Q: What does LDA give for NiLaSi(110) (space group I4$_{1}$md, #109) (slab thickness = 5.8 Å)?
A: The work function is 3.52 eV.